Simulation summary

gas-phase reaction In(NHMe)3 → InH(NHMe)2 + HN=CH2
functional: transition-state theory on r2SCAN-D4//PBE0-D3(BJ)
remark: not checked against measurements
log10 k_uni (s⁻¹) in the high-pressure limit at 200 °C: -3.6
log10 k_uni (s⁻¹) in the high-pressure limit at 300 °C: -0.7
log10 k_uni (s⁻¹) in the high-pressure limit at 400 °C: 1.4

rutile SnO2 in P42/mnm
functional: PBEsol
on-site force constant of Sn along the softest direction: 18.6 eV/Å²
on-site IFC of Sn (intermediate axis): 22.7 eV/Å²
on-site IFC of Sn (stiffest axis): 31.2 eV/Å²

reaction Mo(CH2CHCH2)Cp(CO)2* → Mo(CH2CHCH2)Cp(CO)* + CO* on Mo(321)
functional: optB88-vdW//rev-vdW-DF2
remark: the same calculation in rev-vdW-DF2 missed its lab check; the barrier may be far too high, as the path may not begin at the reactant's lowest pose
activation energy from the adsorbed reactant: 1.34 eV
transition-state energy relative to the gas-phase reactant: -3.84 eV

dipalladium silicide in P-62m, #189, H hopping between interstitial positions
functional: RPBE on rescaled r2SCAN geometries
remark: not checked against measurements
classical energy barrier to three-dimensional migration (no ZPE): 0.43 eV
energy barrier to diffusion in 3D with zero-point vibrational energy from r2SCAN: 0.42 eV

amorphous In-Ga-O with In:Ga = 1:5, Ga atom (bonded to 4 O; 3.18 Å from the defect) at an O vacancy (charge 0; the missing O was bonded to 3 Ga; nearest metals Ga at 1.5 Å, Ga at 1.8 Å, Ga at 2.1 Å, Ga at 3.2 Å and Ga at 3.5 Å)
functional: r2SCAN
remark: such values missed their lab check; a learned potential made the glass
⁷¹Ga NMR quadrupolar coupling parameter C_Q: -20.2 MHz
asymmetry parameter of the nuclear quadrupole interaction: 0.18

amorphous SiO2 with 4.1 OH per nm², surface Si atom (bonded to 3 O, and to F of the adsorbate; 1.7 Å below the adsorbate-free surface's top heavy atom) beside reacted XeF2 (split into FXe (on O) and F (on Si)), coverage 0.69 per nm²
functional: PBEsol ΔSCF on r2SCAN+rVV10 geometries
remark: its lab check passed, but had no case like this; one small patch, and a learned potential made the glass; the surface is metastable, as it has a lower form; other products may be lower
Si 2p3/2 XPS binding energy referred to the vacuum level of the surface before adsorption and calibrated to a single measured peak: 109.20 eV
Si 2p3/2 BE shift from the substrate signal: 0.61 eV

a free-standing (101) film of 8 cation layers cut from polar orthorhombic (Pca21) HfO2, polar axis c, in-plane lattice relaxed, with areas as cut, with 1 × (OH⁻ added on the positive face and H⁺ added on the negative face) per 36 Å² cell
functional: HSE06 on r2SCAN+rVV10 geometries
remark: not checked against measurements; sensitive to the arrangement of H; the k-mesh can miss a band edge
IE (positive polar face): 6.97 eV
ionization potential (IP) of the negative polar face: 6.89 eV
P+ surface electron affinity: 1.48 eV
electron affinity (EA) on the face with negative polarisation charge: 1.39 eV
calculated bandgap (counting any surface states): 5.50 eV

alpha-aluminium oxide, K hopping between interstitial positions, path: the lowest for long-range travel within one plane, charge +1
functional: HSE06
remark: not checked against measurements
migration barrier E_m: 2.77 eV

Ru(0001): cyclo[CH2CH2CH2CH2CHCH]* → cyclo[CH2CH2CH2CHCHCH]* + H*
functional: harmonic transition-state theory on optB88-vdW//rev-vdW-DF2
remark: the same calculation in rev-vdW-DF2 missed its lab check on barriers
log₁₀ of the forward rate constant k_f (s⁻¹) at 200 °C: 12.1
log₁₀ of the forward rate constant k_f (s⁻¹) at 300 °C: 12.3
log₁₀ of the forward rate constant k_f (s⁻¹) at 400 °C: 12.4
log10(k_rev/s⁻¹) at 300 °C, per site at unit coverages: 6.4
log10 of the probability of reaction per surface impingement from the gas at 300 °C: 0.0

bare Rh(111) surface, N atom (bonded to 3 Rh of the surface) of reacted NF3 (split into N (on Rh) and 3 × F (on Rh)), adsorbate coverage of 1.01 per nm²
functional: RPBE ΔSCF on r2SCAN+rVV10 geometries
remark: its lab check passed, but had no case like this; other products may be lower
BE(N 1s) relative to the Fermi edge with single-line experimental calibration: 397.43 eV

ZrO2, o-phase, Pbca, antipolar, in-plane cell vectors of the polar phase's (111) plane scaled by -1% biaxial strain, own orientation of lowest energy
functional: r2SCAN
remark: not checked against measurements
shortest axis of the pseudocubic unit cell: 5.035 Å
intermediate pseudocubic lattice constant: 5.081 Å
maximum pseudocubic lattice parameter: 5.255 Å

the aqueous cleavage of the Si-Si bond of SiH3-SiH3 (a cluster model of silicon) by HF2⁻, 3 further explicit waters, etchant at 1 mol/L, associative path
functional: ωB97M-V/C-PCM//B3LYP-D4
remark: this method missed its lab check; the change with temperature is unreliable
log10 of the Eyring rate constant per bond (s⁻¹) at 80 °C and 1 M etchant: -2.2

second transition state in the aqueous cleavage of the Si-Si bond of Si(SiH3)3-SiH3 (a cluster model of silicon) by HF2⁻, 3 further explicit waters, etchant at 1 mol/L, associative path; at this point: Si-Si breaks and H transfer
functional: B3LYP-D4/C-PCM
length of the Si–Si bond to the leaving group: 3.388 Å
imag. freq. (abs. value): 62 cm^-1

gas-phase silylation reaction GaF3 + Si2H6 → Ga(SiH3)F2 + SiH3F
functional: ωB97M-V//ωB97X-D3(BJ)
Eckart tunneling coefficient of the highest-lying transition state at 100 °C: 1
Eckart tunneling coefficient of the highest-lying transition state at 200 °C: 1
Eckart tunneling coefficient of the highest-lying transition state at 300 °C: 1
Eckart tunneling coefficient of the highest-lying transition state at 400 °C: 1

H-passivated Si(111) (initially one H per top-layer Si) with HCl added at a coverage of 2.6 nm⁻², recoil ejection of Cl from the surface, momentum imparted along the outward normal to the topmost atom, Cl, held to the surface by 1 Cl-Si bond, 1.15 nm² surface cell at 0 K
functional: RPBE on r2SCAN geometries
remark: the same calculation in r2SCAN missed its lab check on differences between elements' cohesive energies
unrelaxed removal energy of neutral Cl (all atoms fixed): 4.11 eV

amorphous phase of In-Ga-Zn-O with 2:2:1 cation stoichiometry, O atom (of a hydroxyl; neighbours Zn at 1.93 Å (which has 4 O), In at 2.13 Å (6 O), In at 2.29 Å (5 O); H at 1.044 Å; 1.04 Å from the defect) at interstitial H (charge -1; as a hydroxyl; nearest metals Zn at 2.3 Å, Ga at 2.4 Å, Ga at 2.4 Å, In at 2.8 Å and In at 2.9 Å)
functional: r2SCAN
remark: such values missed their lab check; a learned potential made the glass; it may ionize in a larger cell; metals trap two of the electrons, and in HSE06 such forms are almost never as stable as charge +1
¹⁷O C_Q: -1.76 MHz
asymmetry parameter of the nuclear quadrupole interaction: 0.84

gas-phase dissociative electron attachment e⁻ + Ni(dmamp) → Ni⁻ + dmamp, dmamp: 1-dimethylamino-2-methyl-2-propoxo
functional: r2SCAN-D4//ωB97X-D3(BJ)
remark: not checked against measurements; the double hybrid and the other functionals disagree
E_th (thermochemical, 0 K): 2.56 eV

SiCl3F on Ni-terminated δ-Ni2Si(100), axes b < a < c
functional: optB88-vdW//rev-vdW-DF2
remark: the same calculation in rev-vdW-DF2 missed its lab check
surface binding energy of the adsorbate, E_b (negative if bound): -0.93 eV
ΔE_form (ref. HF(g), SiH4(g), HCl(g), H2(g)): -4.69 eV

gaseous Al(allyl)3, name: tris(allyl)aluminium
functional: ωB97M-V//ωB97X-D3(BJ)
E(cation, rearranged minimum) − E(cation, neutral geometry): -0.62 eV

gas-phase dissociative electron attachment e⁻ + Mo(iPrCp) → Mo + iPrCp⁻
functional: PBE0-D3(BJ)//ωB97X-D3(BJ)
remark: not checked against measurements
E_th (thermochemical, 0 K): 0.49 eV

C15 TaV2 in Fd-3m, #227, structure optimized with r2SCAN
functional: PBEsol + Boltzmann transport with a constant mean free path
remark: not checked against measurements
[ρ(B) − ρ(0)]/ρ(0) (orbital, B ⊥ J, mean of three axes, Bλ = 100 T nm): 2.3 %
[ρ(B) − ρ(0)]/ρ(0) (orbital, B ⊥ J, mean of three axes, Bλ = 1000 T nm): 48 %
orbital magnetoresistance with field parallel to current (average of three axes, B times mean free path = 100 T nm): 1.1 %
orbital magnetoresistance with field parallel to current (average of three axes, B times mean free path = 1000 T nm): 18 %

cleavage of the silicon–bromine bond by aqueous F⁻ on a halogen-etched silicon surface modeled as a Si(SiH3)3–Br cluster, plus 3 explicit H2O, etchant conc. 1 M, proceeding associatively
functional: ωB97M-V/C-PCM//B3LYP-D4
remark: this method missed its lab check; no saddle was found, so a constrained structure stands in for it; in ωB97M-V/SMD it lies below a neighboring minimum, so is no barrier from that side
free energy of the Si–F bond-forming transition state TS1 relative to the isolated reactants at 25 °C: 41.7 kJ mol⁻¹

4H-SiC in P63mc, P on C's site, 4H polytype, quasi-cubic (k) C site, charge +1, no free-carrier scattering, 1e20 defects/cm³, 300 K, relaxation-time approximation
functional: HSE06 (partly with r2SCAN force constants) + T-matrix and Boltzmann transport
remark: the same calculation in r2SCAN missed its lab check on dopants that give free carriers; the defect's scattering is probably a little low
cut-off frequency below which phonon modes account for 50% of the lattice heat conduction: 3.9 THz
cutoff phonon mean free path for 50% accumulation of κ_lat: 1100 nm

amorphous In-Ga-Zn oxide (In:Ga:Zn = 5:1:6), O atom (of a hydroxyl; neighbours Zn at 2.01 Å (which has 4 O), In at 2.17 Å (5 O), Zn at 2.32 Å (5 O); H at 0.990 Å; 0.99 Å from the defect) at interstitial H (charge +1; as a hydroxyl; nearest metals Zn at 2.4 Å, Zn at 2.4 Å, In at 2.5 Å, Zn at 2.8 Å and In at 2.9 Å), 1 eV broadening, energy scale calibrated to ZnO's measured peak
functional: LAK with a full core hole on r2SCAN geometries
remark: such values missed their lab check; a learned potential made the glass
oxygen K-edge photoabsorption onset (defined by σ reaching 0.25 Mb): 533.20 eV
centroid energy of the O K-edge absorption spectrum between 528 and 548 eV: 539.40 eV
X-ray absorption peak energy E_p (O K edge, 1st of 3 peaks): 537.4 eV
energy position of oxygen K-edge XANES peak 2 of 3: 539.6 eV
energy position of peak 3 of 3 in the O K-edge absorption spectrum: 545.2 eV

gas-phase reaction e + SiF3(NH3) → NH3⁺ + SiF3 + 2e
functional: ωB97M-V//ωB97X-D3(BJ)
remark: not checked against measurements
E_th (thermochemical, 0 K): 10.58 eV

addition channel of the gas-phase MoO2I2 + HCHO reaction leading to Mo(HCOO)(OH)I2
functional: transition-state theory with Eckart tunneling on PW6B95-D3(BJ)//ωB97X-D3(BJ)
remark: not checked against measurements; needs a change of spin, so may be far slower; may be far slower at low pressure; a path in another spin may be far faster
log10 of the HPL rate coefficient (cm³ molecule⁻¹ s⁻¹) on the singlet PES at 100 °C: -42.1
log10 of the HPL rate coefficient (cm³ molecule⁻¹ s⁻¹) on the singlet PES at 200 °C: -36.9
log10 of the HPL rate coefficient (cm³ molecule⁻¹ s⁻¹) on the singlet PES at 300 °C: -33.3
log10 of the HPL rate coefficient (cm³ molecule⁻¹ s⁻¹) on the singlet PES at 400 °C: -30.7

β-Si3N4(0001) surface with OH and NH densities of 6.0 and 6.0 nm⁻², respectively, reaction Mo(cht)(CO)3 → Mo(cht)(CO)2* + CO (Mo(cht)(CO)3 = tricarbonyl(cycloheptatriene)molybdenum), cell footprint 1.50 nm²
functional: HSE06-D3(BJ)//r2SCAN+rVV10
remark: not checked against measurements; the slab has a lower form
adsorbed-product state energy with respect to the isolated reactants: 0.28 eV
energy of the separated products relative to the separated reactants: 0.48 eV
ΔE_des (gaseous product): 0.20 eV

gas-phase dissociative ionization e⁻ + SiCpCl2 → SiCpCl + Cl⁺ + 2 e⁻
functional: ωB97M-V//ωB97X-D3(BJ)
remark: not checked against measurements
E_th (thermochemical, 0 K): 15.40 eV

the gas-phase dissociative ionization e⁻ + As(NMe2)3 → As(NMe2)2 + NMe2⁺ + 2 e⁻
functional: PBE0-D3(BJ)//ωB97X-D3(BJ)
remark: not checked against measurements; a ground state's spin is unsure; the ion is taken intact, though it has a lower isomer
E_th (thermochemical, 0 K): 10.99 eV

dissociation of adsorbed SiF2I2 into adsorbed SiFI2 and F on the Ni/Si-terminated NiSi(111) surface
functional: harmonic transition-state theory on optB88-vdW//rev-vdW-DF2
remark: the same calculation in rev-vdW-DF2 missed its lab check on barriers; only an estimate, as no saddle converged
log₁₀ of the forward rate constant k_f (s⁻¹) at 200 °C: 2.3
log₁₀ of the forward rate constant k_f (s⁻¹) at 300 °C: 4.1
log₁₀ of the forward rate constant k_f (s⁻¹) at 400 °C: 5.4
log10(k_rev/s⁻¹) at 300 °C, per site at unit coverages: -8.1
log10 of the probability of reaction per surface impingement from the gas at 300 °C: -7.6

amorphous phase of In-Ga-Zn-O with 3:1:2 cation stoichiometry, Ga atom (bonded to 5 O; to 4 O without the defect; 3.27 Å from the defect) at an O vacancy (charge +2; the missing O was bonded to 2 In, 1 Ga and 1 Zn; nearest metals In at 2.1 Å, In at 2.3 Å, Ga at 2.4 Å, Zn at 2.9 Å and Ga at 3.3 Å)
functional: HSE06 on r2SCAN geometries
remark: such values missed their lab check; a learned potential made the glass; includes a lasting rearrangement of the glass; the sign means little, as η is near 1
⁷¹Ga NMR quadrupolar coupling parameter C_Q: -24.2 MHz

hafnium zirconate in Pc, #7, La incorporated on the Zr sublattice (LaZr), polar orthorhombic phase, Hf and Zr in alternate (001) planes, charge 0, spin 1/2, about C1 symmetry, nucleus: O with 2 Zr at 2.03 to 2.18 Å and 1 Hf at 2.13 Å, 4.56 Å from the atom with the most spin
functional: HSE06
remark: a lower, rearranged state exists
smallest-magnitude principal value of the ¹⁷O hyperfine tensor: 0.40 MHz
¹⁷O A-tensor eigenvalue of intermediate magnitude: 0.50 MHz
principal component of A(¹⁷O) with the largest absolute value: -8.08 MHz
core-polarisation term of the isotropic ¹⁷O HFCC: 2.30 MHz